DFT-r2SCAN predicts that copper indium disulfide (CuInS₂) (R3m) has a bulk modulus of 68 GPa. When CuInS2 (chalcopyrite, I-42d) is measured, the bulk modulus is 71.1 GPa.

r²SCAN+rVV10 gives Al₆InP₄Sb₃ (Cm) an energy of formation of -0.4 eV/atom.

DFT (LDA) gives alpha-PbO2-type germanium(IV) oxide a calculated band gap of 2.0 eV. When GeO2 (rutile, P42/mnm) is measured, the optical gap is 5.35 eV (direct-allowed transition).

DFT-HSE06 predicts that Ti₂HfN₂ (Immm) (at 7.5 GPa) (remark: without LO-TO splitting) has a top optical phonon of 663 cm-1.

SOGGA11 gives magnesium selenide (MgSe) (F4̄3m) (on the lattice of MgPo) a calculated band gap of 2.1 eV. When unstrained MgSe (zinc blende, F-43m) is measured, the band gap is 4.05 eV (300 K).

SCAN gives L12 ZrRh3 (Pm-3m) (+3.6% biaxial strain in the (111) plane, other dimensions held) a density of states within about 0.2 eV of the Fermi level of 0.896 states/eV per atom, a mean Fermi velocity of 4.264 10⁵ m/s, an energy relative to the unstrained cell of 62.20 meV/atom and a mean in-plane stress, positive in tension of 16.83 GPa.

rSCAN predicts that Al₃PAs₂ (I4̄m2) (-0.8% biaxial strain in the (110) plane) has a calculated band gap of 1.7 eV.

MACE-MPA-0 (machine-learned potential) gives FeB-type TiSi (Pnma) (+1% biaxial strain in the (001) plane) an energy relative to the unstrained cell of 2.775 meV/atom and a mean in-plane stress, positive in tension of 2.963 GPa.

DFT (LDA) gives AsGaO₂S (P4mm) an energy of formation of -1.3 eV/atom.

MS-B86bl gives SnHfS₄ (Pnc2) an energy of formation of -0.8 eV/atom.

optPBE-vdW gives Cu8Al (I4/mmm) a density of states within about 0.2 eV of the Fermi level of 0.309 states/eV per atom.

PET-MAD-S 1.6 (machine-learned potential) predicts that Ba2Cd3AgGe4 (C222) has a bulk modulus of 51 GPa.